First-principles data

Calculations on the V_O–Zr_Hf pair in ferroelectric orthorhombic HfO2 (charge -1, spin 1/2, on the O site with 4 Hf at a mean 2.18 Å, about C1 symmetry, nucleus: Hf with 6 O at 2.08 to 2.20 Å, 3.33 Å from the atom with the most spin) with PBEsol on HSE06 geometries (remark: hardly checked against measurements for such a metal; the electron may be partly the host's own; the orbital term is left out, and may be large; the isotropic part lacks core polarization) yield an isotropic ¹⁷⁷Hf hyperfine coupling a of -10.9 MHz and an axial ¹⁷⁷Hf hyperfine coupling b (A∥ = a + 2b) of 3.99 MHz.
Calculations on the reactant complex of the gas-phase protolysis SnCl2 + HN(CH3)2 → Sn(N(CH3)2)Cl + HCl (singlet) with PBE0-D3(BJ)//ωB97X-D3(BJ) (remark: not checked against measurements) yield an enthalpy at 298 K relative to the separated reactants of -111.2 kJ/mol.
Calculations on NH3* + Br* -> NH2* + HBr* on Mo/Si-terminated tetragonal MoSi2 (110) with harmonic transition-state theory on r2SCAN+rVV10//rev-vdW-DF2 (remark: the same calculation in rev-vdW-DF2 missed its lab check on barriers) yield a log10 of the forward rate constant in s⁻¹ (200 °C, per site at unit coverages) of -4.3, a log10 of the forward rate constant in s⁻¹ (300 °C, per site at unit coverages) of -1.5, a log10 of the forward rate constant in s⁻¹ (400 °C, per site at unit coverages) of 0.4 and a log10 of the backward rate constant in s⁻¹ (300 °C, per site at unit coverages) of 10.1.
Calculations on Fe on C's site in 4H-SiC [P63mc] (4H polytype, quasi-cubic (k) C site, neutral, Fe relaxed off the site, like an interstitial beside a vacancy) with r2SCAN + T-matrix (remark: not checked against measurements) yield a lowest resonant phonon-scattering frequency (sharp or broad, from the scattering phase shifts) of 4.2 THz.